interstitial H near the interface of amorphous HfO2 on monolayer WS2, 6.0 Å into the amorphous HfO2 from interface 1, bonded to 1 O at charge +1, bonded to 2 Hf at charge -1 by HSE06+D3(BJ) (remark: one site in one model; one charge is only metastable; not converged with the cell's size; its depth differs with its charge; this method missed its lab check) -> trap energy above the valence band of 1L WS₂, +1/0 transition 4.70 eV, ε(+1/0) below the CBM of monolayer WS₂ -2.63 eV, thermodynamic transition level ε(+1/0) relative to the valence band maximum of amorphous HfO₂ 6.00 eV, CTL (+1/0) depth below the a-HfO₂ CBM -0.45 eV, trap energy above the valence band of 1L WS₂, +1/-1 transition 2.82 eV, ε(+1/-1) below the CBM of monolayer WS₂ -0.75 eV